Calculated properties

Formula & System & Theory & Remark & Result \\
\hline
amorphous InGaZnO4 & O atom (bonded to 1 In, 1 Ga and 1 Zn; 3.01 Å from the defect) at interstitial H (charge -1; as H on metal; nearest metals Ga at 1.7 Å, Zn at 1.7 Å, Zn at 2.8 Å, Ga at 3.1 Å and Zn at 3.2 Å) & r2SCAN meta-GGA & not checked against measurements; a learned potential made the glass; usually not the lowest form at this charge; without the cell's charged background, about 0.2 eV higher per unit of positive charge; with the core hole its sign may differ & initial-state oxygen 1s core-electron binding energy minus its mean value in the film without defects -0.05 eV; initial-state O 1s core-level shift (CLS) from the same atom's binding energy in the pristine structure 0.10 eV \\
amorphous In-Ga-Zn oxide (In:Ga:Zn = 4:1:1) & O atom (bonded to 2 In and 1 Ga; 2.99 Å from the defect) at an O vacancy (charge 0; the missing O was bonded to 4 In; nearest metals In at 1.7 Å, In at 1.9 Å, In at 2.4 Å, In at 2.7 Å and In at 3.5 Å) & r2SCAN meta-GGA & not checked against measurements; a learned potential made the glass; with the core hole its sign may differ & initial-state oxygen 1s core-electron binding energy minus its mean value in the film without defects -0.02 eV; initial-state O 1s core-level shift (CLS) from the same atom's binding energy in the pristine structure 0.00 eV \\
amorphous In-Ga-Zn oxide (In:Ga:Zn = 1:1:4) & O atom (neighbours Zn at 1.91 Å (which has 3 O), Zn at 1.96 Å (4 O), Zn at 1.98 Å (4 O), Zn at 2.02 Å (4 O); 2.9 Å from the defect) at an O vacancy (charge +2; the missing O was bonded to 1 In, 1 Ga and 1 Zn; nearest metals In at 2.2 Å, Zn at 2.3 Å, Ga at 2.8 Å, Zn at 3.1 Å and Zn at 3.4 Å) & r2SCAN meta-GGA & not checked against measurements; a learned potential made the glass; without the cell's charged background, about 0.2 eV higher per unit of positive charge; with the core hole its sign may differ & initial-state oxygen 1s core-electron binding energy minus its mean value in the film without defects 0.86 eV; initial-state O 1s core-level shift (CLS) from the same atom's binding energy in the pristine structure 0.43 eV \\
a-InGaZnO (In:Ga:Zn = 3:1:1) & O atom (bonded to 2 In and 1 Ga; 3.11 Å from the defect) at interstitial H (charge -1; as H on metal; nearest metals In at 2.0 Å, In at 2.0 Å, In at 2.8 Å, In at 2.9 Å and In at 3.0 Å) & r2SCAN meta-GGA & not checked against measurements; a learned potential made the glass; usually not the lowest form at this charge; includes a lasting rearrangement of the glass; without the cell's charged background, about 0.2 eV higher per unit of positive charge; with the core hole its sign may differ & initial-state oxygen 1s core-electron binding energy minus its mean value in the film without defects -0.58 eV; initial-state O 1s core-level shift (CLS) from the same atom's binding energy in the pristine structure -0.13 eV \\
amorphous Ga-Zn oxide (Ga:Zn = 2:1) & O atom (bonded to 2 Ga and 2 Zn; 3.50 Å from the defect) at an O vacancy (charge +2; the missing O was bonded to 3 Ga; nearest metals Ga at 2.4 Å, Ga at 2.5 Å, Ga at 2.6 Å, Ga at 2.8 Å and Zn at 3.0 Å) & r2SCAN meta-GGA & not checked against measurements; a learned potential made the glass; includes a lasting rearrangement of the glass; without the cell's charged background, about 0.2 eV higher per unit of positive charge; with the core hole its sign may differ & initial-state oxygen 1s core-electron binding energy minus its mean value in the film without defects 0.02 eV; initial-state O 1s core-level shift (CLS) from the same atom's binding energy in the pristine structure -0.07 eV \\
amorphous Ga-Zn oxide (Ga:Zn = 5:1) & O atom (bonded to 3 Ga; 3.72 Å from the defect) at interstitial H (charge -1; as a hydroxyl; nearest metals Ga at 2.4 Å, Ga at 2.6 Å, Ga at 2.6 Å, Ga at 2.8 Å and Zn at 2.8 Å) & r2SCAN meta-GGA & not checked against measurements; a learned potential made the glass; it may ionize in a larger cell; metals trap two of the electrons, and in HSE06 such forms are almost never as stable as charge +1; includes a lasting rearrangement of the glass; without the cell's charged background, about 0.2 eV higher per unit of positive charge; with the core hole its sign may differ & initial-state oxygen 1s core-electron binding energy minus its mean value in the film without defects 0.01 eV; initial-state O 1s core-level shift (CLS) from the same atom's binding energy in the pristine structure 0.20 eV \\
a-InGaZnO (In:Ga:Zn = 1:3:2) & O atom (bonded to 1 In and 2 Ga; 2.25 Å from the defect) at an O vacancy (charge +2; the missing O was bonded to 1 In and 2 Ga; nearest metals Ga at 2.2 Å, In at 2.6 Å, Ga at 3.0 Å, Zn at 3.4 Å and In at 3.5 Å) & r2SCAN meta-GGA & not checked against measurements; a learned potential made the glass; includes a lasting rearrangement of the glass; without the cell's charged background, about 0.2 eV higher per unit of positive charge; with the core hole its sign may differ & initial-state oxygen 1s core-electron binding energy minus its mean value in the film without defects 0.03 eV; initial-state O 1s core-level shift (CLS) from the same atom's binding energy in the pristine structure 0.13 eV \\
a-InGaZnO (In:Ga:Zn = 4:2:3) & O atom (bonded to 2 Ga and 2 Zn; 3.98 Å from the defect) at interstitial H (charge -1; as a hydroxyl; nearest metals Zn at 2.4 Å, Zn at 2.6 Å, Ga at 2.7 Å, In at 2.8 Å and In at 2.8 Å) & r2SCAN meta-GGA & not checked against measurements; a learned potential made the glass; metals trap two of the electrons, and in HSE06 such forms are almost never as stable as charge +1; without the cell's charged background, about 0.2 eV higher per unit of positive charge; with the core hole its sign may differ & initial-state oxygen 1s core-electron binding energy minus its mean value in the film without defects 0.36 eV; initial-state O 1s core-level shift (CLS) from the same atom's binding energy in the pristine structure -0.28 eV \\
a-InGaZnO (In:Ga:Zn = 5:1:3) & O atom (bonded to 2 In, 1 Ga and 1 Zn; 2.74 Å from the defect) at interstitial H (charge -1; as H on metal; nearest metals Zn at 1.7 Å, In at 1.8 Å, Zn at 2.6 Å, Zn at 3.1 Å and Ga at 3.2 Å) & r2SCAN meta-GGA & not checked against measurements; a learned potential made the glass; usually not the lowest form at this charge; without the cell's charged background, about 0.2 eV higher per unit of positive charge; with the core hole its sign may differ & initial-state oxygen 1s core-electron binding energy minus its mean value in the film without defects 0.41 eV; initial-state O 1s core-level shift (CLS) from the same atom's binding energy in the pristine structure -0.10 eV \\
In-Zn-O in the amorphous phase (In:Zn at. ratio 5:1) & O atom (bonded to 4 In; 2.96 Å from the defect) at interstitial H (charge -1; as H on metal; nearest metals In at 1.8 Å, In at 2.6 Å, In at 2.7 Å, In at 3.0 Å and In at 3.1 Å) & r2SCAN meta-GGA & not checked against measurements; a learned potential made the glass; usually not the lowest form at this charge; without the cell's charged background, about 0.2 eV higher per unit of positive charge; with the core hole its sign may differ & initial-state oxygen 1s core-electron binding energy minus its mean value in the film without defects -0.23 eV; initial-state O 1s core-level shift (CLS) from the same atom's binding energy in the pristine structure -0.27 eV \\
a-InGaZnO (In:Ga:Zn = 1:4:1) & O atom (bonded to 4 Ga; 3.91 Å from the defect) at interstitial H (charge -1; as H on metal; nearest metals In at 1.9 Å, In at 2.0 Å, Zn at 2.8 Å, In at 2.9 Å and Ga at 3.2 Å) & r2SCAN meta-GGA & not checked against measurements; a learned potential made the glass; usually not the lowest form at this charge; without the cell's charged background, about 0.2 eV higher per unit of positive charge; with the core hole its sign may differ & initial-state oxygen 1s core-electron binding energy minus its mean value in the film without defects 0.11 eV; initial-state O 1s core-level shift (CLS) from the same atom's binding energy in the pristine structure 0.00 eV \\
amorphous In-Ga-Zn oxide (In:Ga:Zn = 10:1:1) & O atom (bonded to 4 In; 2.73 Å from the defect) at interstitial H (charge -1; as H on metal; nearest metals In at 2.0 Å, In at 2.0 Å, In at 2.5 Å, In at 3.0 Å and Zn at 3.1 Å) & r2SCAN meta-GGA & not checked against measurements; a learned potential made the glass; usually not the lowest form at this charge; without the cell's charged background, about 0.2 eV higher per unit of positive charge; with the core hole its sign may differ & initial-state oxygen 1s core-electron binding energy minus its mean value in the film without defects -0.43 eV; initial-state O 1s core-level shift (CLS) from the same atom's binding energy in the pristine structure -0.03 eV \\
In-Ga-O in the amorphous phase (In:Ga at. ratio 1:2) & O atom (bonded to 2 In and 1 Ga; 2.79 Å from the defect) at an O vacancy holding one H (charge -1; as H on metal; the missing O was bonded to 4 In; nearest metals In at 2.0 Å, In at 2.1 Å, In at 2.2 Å, In at 2.8 Å and Ga at 3.3 Å) & r2SCAN meta-GGA & not checked against measurements; a learned potential made the glass; metals trap two of the electrons, and in HSE06 such forms are almost never as stable as charge +1; without the cell's charged background, about 0.2 eV higher per unit of positive charge; with the core hole its sign may differ & initial-state oxygen 1s core-electron binding energy minus its mean value in the film without defects -0.12 eV; initial-state O 1s core-level shift (CLS) from the same atom's binding energy in the pristine structure -0.34 eV \\
In-Ga-O in the amorphous phase (In:Ga at. ratio 3:1) & O atom (of a hydroxyl; neighbours In at 2.14 Å (which has 5 O), In at 2.21 Å (5 O), In at 2.54 Å (6 O); H at 1.002 Å; 1.0 Å from the defect) at interstitial H (charge -1; as a hydroxyl; nearest metals In at 2.4 Å, In at 2.5 Å, In at 2.6 Å, Ga at 2.9 Å and In at 2.9 Å) & r2SCAN meta-GGA & not checked against measurements; a learned potential made the glass; it may ionize in a larger cell; metals trap two of the electrons, and in HSE06 such forms are almost never as stable as charge +1; without the cell's charged background, about 0.2 eV higher per unit of positive charge; with the core hole its sign may differ & initial-state oxygen 1s core-electron binding energy minus its mean value in the film without defects 0.41 eV; initial-state O 1s core-level shift (CLS) from the same atom's binding energy in the pristine structure -0.10 eV \\
a-InGaZnO (In:Ga:Zn = 1:2:1) & O atom (bonded to 1 In, 1 Ga and 1 Zn; to 2 In, 1 Ga and 1 Zn without the defect; 3.72 Å from the defect) at an O vacancy holding one H (charge +1; as H on metal; the missing O was bonded to 1 In and 2 Ga; nearest metals Ga at 1.9 Å, In at 2.0 Å, Ga at 2.9 Å, In at 3.1 Å and Zn at 3.3 Å) & r2SCAN meta-GGA & not checked against measurements; a learned potential made the glass; includes a lasting rearrangement of the glass; without the cell's charged background, about 0.2 eV higher per unit of positive charge; with the core hole its sign may differ & initial-state oxygen 1s core-electron binding energy minus its mean value in the film without defects -0.15 eV; initial-state O 1s core-level shift (CLS) from the same atom's binding energy in the pristine structure -0.14 eV \\
In-Ga-O in the amorphous phase (In:Ga at. ratio 1:5) & O atom (bonded to 1 In and 2 Ga; 2.72 Å from the defect) at interstitial H (charge -1; as H on metal; nearest metals Ga at 1.7 Å, Ga at 1.8 Å, Ga at 2.3 Å, Ga at 2.8 Å and In at 3.3 Å) & r2SCAN meta-GGA & not checked against measurements; a learned potential made the glass; usually not the lowest form at this charge; without the cell's charged background, about 0.2 eV higher per unit of positive charge; with the core hole its sign may differ & initial-state oxygen 1s core-electron binding energy minus its mean value in the film without defects 0.04 eV; initial-state O 1s core-level shift (CLS) from the same atom's binding energy in the pristine structure -0.28 eV \\
a-InGaZnO (In:Ga:Zn = 3:1:2) & O atom (bonded to 1 In, 1 Ga and 2 Zn; 2.96 Å from the defect) at interstitial H (charge -1; as H on metal; nearest metals Zn at 1.6 Å, In at 2.1 Å, Zn at 2.6 Å, Zn at 2.7 Å and Zn at 3.1 Å) & r2SCAN meta-GGA & not checked against measurements; a learned potential made the glass; usually not the lowest form at this charge; without the cell's charged background, about 0.2 eV higher per unit of positive charge; with the core hole its sign may differ & initial-state oxygen 1s core-electron binding energy minus its mean value in the film without defects -0.05 eV; initial-state O 1s core-level shift (CLS) from the same atom's binding energy in the pristine structure 0.11 eV \\
amorphous form of Ga₂O₃ & O atom (bonded to 3 Ga; 3.19 Å from the defect) at an O vacancy (charge 0; the missing O was bonded to 3 Ga; nearest metals Ga at 1.7 Å, Ga at 1.9 Å, Ga at 3.1 Å, Ga at 3.2 Å and Ga at 3.7 Å) & r2SCAN meta-GGA & not checked against measurements; a learned potential made the glass; includes a lasting rearrangement of the glass; with the core hole its sign may differ & initial-state oxygen 1s core-electron binding energy minus its mean value in the film without defects -0.21 eV; initial-state O 1s core-level shift (CLS) from the same atom's binding energy in the pristine structure 0.01 eV \\
amorphous Ga-Zn oxide (Ga:Zn = 1:2) & O atom (bonded to 1 Ga and 3 Zn; 2.72 Å from the defect) at an O vacancy holding one H (charge -1; as H on metal; the missing O was bonded to 2 Ga and 1 Zn; nearest metals Ga at 1.6 Å, Ga at 1.7 Å, Zn at 2.1 Å, Zn at 2.6 Å and Zn at 3.5 Å) & r2SCAN meta-GGA & not checked against measurements; a learned potential made the glass; metals trap two of the electrons, and in HSE06 such forms are almost never as stable as charge +1; without the cell's charged background, about 0.2 eV higher per unit of positive charge; with the core hole its sign may differ & initial-state oxygen 1s core-electron binding energy minus its mean value in the film without defects -0.24 eV; initial-state O 1s core-level shift (CLS) from the same atom's binding energy in the pristine structure -0.15 eV \\
a-InGaZnO (In:Ga:Zn = 1:1:2) & O atom (bonded to 1 In, 1 Ga and 2 Zn; 3.58 Å from the defect) at interstitial H (charge -1; as H on metal; nearest metals Ga at 1.7 Å, In at 1.9 Å, Zn at 2.7 Å, In at 3.1 Å and Zn at 3.2 Å) & r2SCAN meta-GGA & not checked against measurements; a learned potential made the glass; usually not the lowest form at this charge; without the cell's charged background, about 0.2 eV higher per unit of positive charge; with the core hole its sign may differ & initial-state oxygen 1s core-electron binding energy minus its mean value in the film without defects 0.10 eV; initial-state O 1s core-level shift (CLS) from the same atom's binding energy in the pristine structure -0.16 eV \\
In-Zn-O in the amorphous phase (In:Zn at. ratio 1:1) & O atom (bonded to 3 In and 1 Zn; 3.35 Å from the defect) at interstitial H (charge +1; as a hydroxyl; nearest metals Zn at 2.4 Å, Zn at 2.6 Å, In at 2.6 Å, In at 2.8 Å and In at 3.0 Å) & r2SCAN meta-GGA & not checked against measurements; a learned potential made the glass; without the cell's charged background, about 0.2 eV higher per unit of positive charge; with the core hole its sign may differ & initial-state oxygen 1s core-electron binding energy minus its mean value in the film without defects 0.29 eV; initial-state O 1s core-level shift (CLS) from the same atom's binding energy in the pristine structure 0.04 eV \\
amorphous In-Ga oxide (In:Ga = 1:1) & O atom (bonded to 2 In and 1 Ga; 3.02 Å from the defect) at an O vacancy holding one H (charge -1; as H on metal; the missing O was bonded to 2 In and 1 Ga; nearest metals Ga at 1.7 Å, In at 2.3 Å, In at 2.4 Å, Ga at 3.1 Å and In at 3.2 Å) & r2SCAN meta-GGA & not checked against measurements; a learned potential made the glass; metals trap two of the electrons, and in HSE06 such forms are almost never as stable as charge +1; without the cell's charged background, about 0.2 eV higher per unit of positive charge; with the core hole its sign may differ & initial-state oxygen 1s core-electron binding energy minus its mean value in the film without defects 0.05 eV; initial-state O 1s core-level shift (CLS) from the same atom's binding energy in the pristine structure 0.05 eV \\
a-InGaZnO (In:Ga:Zn = 2:1:3) & O atom (bonded to 1 Ga and 3 Zn; 2.73 Å from the defect) at interstitial H (charge -1; as H on metal; nearest metals Ga at 1.6 Å, Ga at 2.0 Å, Zn at 2.6 Å, Zn at 3.1 Å and In at 3.3 Å) & r2SCAN meta-GGA & not checked against measurements; a learned potential made the glass; usually not the lowest form at this charge; without the cell's charged background, about 0.2 eV higher per unit of positive charge; with the core hole its sign may differ & initial-state oxygen 1s core-electron binding energy minus its mean value in the film without defects 0.26 eV; initial-state O 1s core-level shift (CLS) from the same atom's binding energy in the pristine structure -0.06 eV \\
a-InGaZnO (In:Ga:Zn = 2:1:2) & O vacancy holding one H (charge +1) & r2SCAN meta-GGA & not checked against measurements; a learned potential made the glass; without the cell's charged background, about 0.2 eV higher per unit of positive charge; with the core hole its sign may differ; some sites include a lasting rearrangement of the glass & initial-state O 1s binding energy shift (averaged over O atoms within 4 Å of the defect, relative to the same atoms in the defect-free structure, mean of 12 sites) 0.13 eV; initial-state O 1s ⟨E_B(with defect) − E_B(without defect)⟩ over the same O atoms within 4 Å of the defect (minimum of 12 sites) -0.07 eV; initial-state O 1s BE shift (avg. over O within 4 Å of the defect vs. same atoms without it, max. of 12 sites) 0.25 eV \\
amorphous form of In₂O₃ & O atom (bonded to 3 In; 2.52 Å from the defect) at interstitial H (charge -1; as a hydroxyl; nearest metals In at 2.2 Å, In at 2.4 Å, In at 2.5 Å, In at 3.0 Å and In at 3.4 Å) & r2SCAN meta-GGA & not checked against measurements; a learned potential made the glass; it may ionize in a larger cell; metals trap two of the electrons, and in HSE06 such forms are almost never as stable as charge +1; without the cell's charged background, about 0.2 eV higher per unit of positive charge; with the core hole its sign may differ & initial-state oxygen 1s core-electron binding energy minus its mean value in the film without defects -0.79 eV; initial-state O 1s core-level shift (CLS) from the same atom's binding energy in the pristine structure -0.24 eV \\
amorphous In-Ga-Zn oxide (In:Ga:Zn = 5:1:6) & O atom (bonded to 1 In and 3 Zn; 2.83 Å from the defect) at an O vacancy holding one H (charge -1; as H on metal; the missing O was bonded to 2 In and 2 Zn; nearest metals In at 1.6 Å, In at 1.9 Å, In at 2.5 Å, Zn at 2.5 Å and Zn at 2.8 Å) & r2SCAN meta-GGA & not checked against measurements; a learned potential made the glass; it may ionize in a larger cell; metals trap two of the electrons, and in HSE06 such forms are almost never as stable as charge +1; includes a lasting rearrangement of the glass; without the cell's charged background, about 0.2 eV higher per unit of positive charge; with the core hole its sign may differ & initial-state oxygen 1s core-electron binding energy minus its mean value in the film without defects 0.52 eV; initial-state O 1s core-level shift (CLS) from the same atom's binding energy in the pristine structure 0.20 eV \\
In-Zn-O in the amorphous phase (In:Zn at. ratio 1:3) & O atom (bonded to 1 In and 3 Zn; 3.42 Å from the defect) at interstitial H (charge +1; as a hydroxyl; nearest metals Zn at 2.3 Å, Zn at 2.4 Å, Zn at 2.5 Å, Zn at 2.6 Å and Zn at 2.7 Å) & r2SCAN meta-GGA & not checked against measurements; a learned potential made the glass; without the cell's charged background, about 0.2 eV higher per unit of positive charge; with the core hole its sign may differ & initial-state oxygen 1s core-electron binding energy minus its mean value in the film without defects 0.15 eV; initial-state O 1s core-level shift (CLS) from the same atom's binding energy in the pristine structure 0.17 eV \\